Simulation summary

supported Mo_2 cluster on bare TiN(111), Ti-terminated, minimum-energy configuration found, non-reacted with the surface by RPBE (remark: the same calculation in r2SCAN+rVV10 missed its lab check; the program warned about an electronic state; the slab's magnetism may be an artefact) → binding energy per atom against isolated adatoms (positive if bound) 0.73 eV, energy to detach one atom as an isolated adatom 1.46 eV, energy per atom relative to the bulk metal 1.00 eV, binding energy per atom against free atoms (positive if bound) 4.65 eV
amorphous SiO2 with 4.1 OH per nm², inhibitor layer of butanoic acid (bound by nPrCOOH + OH* → C4H7O2* + H2O), 1.45 nm² cell by r2SCAN+rVV10 (remark: this method missed its lab check on layers' densities and losses; one patch of a glass that a learned potential made; the slab has a lower form) → reaction energy per added molecule (from 0 to 0.7 per nm²) -0.29 eV, reaction energy per added molecule (from 0.7 to 1.4 per nm²) -0.07 eV, reaction energy per added molecule (from 1.4 to 2.1 per nm²) 0.20 eV, reaction energy per added molecule (from 2.1 to 2.8 per nm²) -0.08 eV, reaction energy per added molecule (from 2.8 to 3.4 per nm²) 0.16 eV, reaction energy per added molecule (from 3.4 to 4.1 per nm²) 0.48 eV
sublimation Ga2(C7H17N2)2Cl2H2(s) → Ga2(C7H17N2)2Cl2H2(g) (C7H17N2 has SMILES CN(C)CC(C)(C)C[NH-]), P21/c molecular crystal with 2 formula units in the primitive unit cell by r2SCAN-D4//rev-vdW-DF2 (remark: the same calculation in rev-vdW-DF2 missed its lab check on differences between like compounds) → static sublimation energy (no vibrations) 139.8 kJ/mol, sublimation enthalpy at 298 K (estimated as the static energy minus 2RT) 134.8 kJ/mol, D4 dispersion part of the static sublimation energy 87.4 kJ/mol
the gas-phase dissociation TaOCl → TaO + Cl by ωB97M-V//ωB97X-D3(BJ) (remark: not checked against measurements; a ground state's spin is unsure; spin-contaminated; lacks the spin-orbit correction) → bond dissociation energy at 0 K 4.49 eV